Simulation summary

Q: What does HSE give for a Ga dangling bond with three N back-bonds plus an added O atom near the interface between Si₃N₄ and the polar faces of Al₀.₂₅Ga₀.₇₅N (0.6 Å into the Al0.25Ga0.75N from interface 1, the metal face, (0001), of Al0.25Ga0.75N against Si3N4) (remark: one site in one model; the site was built around H, so may be tight; a lower structure may be missing; the passivant also bonds to other atoms; not checked against measurements)?
A: The passivation energy referenced to molecular O₂ (negative = exothermic, EF at mid-gap of Al₀.₂₅Ga₀.₇₅N) is -2.78 eV and the passivation reaction energy (negative if exothermic) from H2O, releasing H2 (Fermi level at mid-gap of Al0.25Ga0.75N) is -0.16 eV.

Task: estimate the HSE result for a Si dangling bond (backed by three O) with added O near the interface of SiO2 on Si0.5Ge0.5(001) strained to Si (3.2 Å into the amorphous SiO2 from interface 2) (remark: one site in one model; the site was built around H, so may be tight; a lower structure may be missing; the passivant also bonds to other atoms; not checked against measurements).
Answer: passivation energy referenced to molecular O₂ (negative = exothermic, EF at mid-gap of Si₀.₅Ge₀.₅) -4.68 eV and passivation reaction energy (negative if exothermic) from H2O, releasing H2 (Fermi level at mid-gap of Si0.5Ge0.5) -2.07 eV